Calculated properties

Na4Li5(BO3)3 (space group C2/c) by r2SCAN -> stiffness matrix element C44 13.4 GPa, stiffness matrix element C55 43.7 GPa, stiffness matrix element C66 28.0 GPa, stiffness matrix element C15 -6.9 GPa, stiffness matrix element C25 1.7 GPa, stiffness matrix element C35 -22.9 GPa
C16H14Cu2I2S2 (space group No. 2) by r²SCAN+rVV10 -> stiffness matrix element C24 2.0 GPa, stiffness matrix element C25 1.2 GPa, stiffness matrix element C26 -4.4 GPa, stiffness matrix element C34 -2.1 GPa, stiffness matrix element C35 -2.9 GPa, stiffness matrix element C36 3.3 GPa
Ti8GaGe2 (space group No. 12) by r2SCAN -> stiffness matrix element C11 135 GPa, stiffness matrix element C12 114 GPa, stiffness matrix element C13 55.4 GPa, stiffness matrix element C22 171 GPa, stiffness matrix element C23 91.5 GPa, stiffness matrix element C33 229 GPa
ScHfGe2 (space group No. 38) by r2SCAN -> stiffness matrix element C44 59.9 GPa, stiffness matrix element C55 24.7 GPa, stiffness matrix element C66 131 GPa
Ba3Au2Al2 (space group No. 71) by r2SCAN -> stiffness matrix element C11 63.5 GPa, stiffness matrix element C12 20.5 GPa, stiffness matrix element C13 34.4 GPa, stiffness matrix element C22 49.7 GPa, stiffness matrix element C23 29.0 GPa, stiffness matrix element C33 42.0 GPa
AgCu4F7 (space group No. 44) by r2SCAN -> stiffness matrix element C44 14.0 GPa, stiffness matrix element C55 12.2 GPa, stiffness matrix element C66 17.4 GPa
AgGa8 (space group No. 139) by r2SCAN (remark: elastically unstable) -> stiffness matrix element C11 53.8 GPa, stiffness matrix element C12 66.9 GPa, stiffness matrix element C13 53.6 GPa, stiffness matrix element C33 85.8 GPa, stiffness matrix element C44 -4.9 GPa, stiffness matrix element C66 9.1 GPa
Ti4InSn (space group No. 12) by r2SCAN -> stiffness matrix element C11 206 GPa, stiffness matrix element C12 81.4 GPa, stiffness matrix element C13 59.4 GPa, stiffness matrix element C22 184 GPa, stiffness matrix element C23 99.5 GPa, stiffness matrix element C33 189 GPa
AgCoCr4Se8 (space group F-43m) by r2SCAN -> stiffness matrix element C11 101 GPa, stiffness matrix element C12 60.0 GPa, stiffness matrix element C44 24.3 GPa
CoPtO4 (space group No. 14) by r²SCAN+U -> stiffness matrix element C44 147 GPa, stiffness matrix element C55 126 GPa, stiffness matrix element C66 169 GPa, stiffness matrix element C15 41.3 GPa, stiffness matrix element C25 -41.6 GPa, stiffness matrix element C35 34.8 GPa
BaLaCuSe2S (space group No. 63) by r²SCAN+rVV10 -> stiffness matrix element C11 99.4 GPa, stiffness matrix element C12 36.7 GPa, stiffness matrix element C13 26.5 GPa, stiffness matrix element C22 69.9 GPa, stiffness matrix element C23 36.8 GPa, stiffness matrix element C33 106 GPa
CrFe3As4 (space group Pm) by r2SCAN -> stiffness matrix element C46 3.2 GPa